First-principles data

r2SCAN run on NiGa2Se4 in P1 finished: bulk modulus = 42 GPa